At the DFT-r2SCAN level, Pd3Co5(11-20) surface [R3m, #160] (3.9 Å thick film) shows a D(E) averaged from about 0.2 eV below to about 0.2 eV above EF of 0.866 states/eV per atom, a spin polarization P close to the Fermi level of -59.27 % and a maximum local spin moment of 2.230 μ_B.

According to TM, Au (gold) [Fm-3m, #225] has a D(E) averaged from about 0.2 eV below to about 0.2 eV above EF of 0.279 states/eV per atom and a mean magnitude of the group velocity on the Fermi surface of 13.59 10⁵ m/s.

According to DFT-HSE06, Al2RhRu2Nb(110) surface [P4mm, #99] (6.5 Å thick film) has a D(E) averaged from about 0.2 eV below to about 0.2 eV above EF of 0.481 states/eV per atom.

According to DFT-r2SCAN, ZnTi3N [P63/mmc, #194] has a D(E) averaged from about 0.2 eV below to about 0.2 eV above EF of 0.366 states/eV per atom.

At the DFT-r2SCAN level, Ga2ZnPdSc4(11-20) surface [R-3m, #166] (4.7 Å thick film) shows a D(E) averaged from about 0.2 eV below to about 0.2 eV above EF of 0.794 states/eV per atom.

At the optB88-vdW level, TiSc4N5(110) surface [I4/mmm, #139] (6.6 Å thick film) shows a D(E) averaged from about 0.2 eV below to about 0.2 eV above EF of 0.177 states/eV per atom.

At the LDA+U level, beta-plutonium sesquioxide (remark: doubtful) shows a D(E) averaged from about 0.2 eV below to about 0.2 eV above EF of 0.850 states/eV per atom and a spin polarization P close to the Fermi level of 100 %.

According to DFT-HSE06, NiIrSrSb2 [P4/nmm, #129] has a D(E) averaged from about 0.2 eV below to about 0.2 eV above EF of 0.366 states/eV per atom.

At the MS-PBEl level, a (001) surface slab of CuNiTe (≈12-Å-thick layer with the outermost Cu substituted by Fe, indices in the ordered crystal's lattice basis) shows a D(E) averaged from about 0.2 eV below to about 0.2 eV above EF of 0.555 states/eV per atom, a spin polarization P close to the Fermi level of -14.90 % and a maximum local spin moment of 2.952 μ_B.

At the DFT-HSE06 level, PdMgSr(100) surface [Pnma, #62] (11.3 Å thick film) shows a D(E) averaged from about 0.2 eV below to about 0.2 eV above EF of 0.442 states/eV per atom.

According to r²SCAN+SOC, PtRh2V(100) surface [Ama2, #40] (6.5 Å thick film) has a D(E) averaged from about 0.2 eV below to about 0.2 eV above EF of 1.242 states/eV per atom.

According to SG4, the (101) surface of Pd3Cu2 [P4/mmm] (10.8 Å film) (remark: doubtful) has a D(E) averaged from about 0.2 eV below to about 0.2 eV above EF of 1.025 states/eV per atom.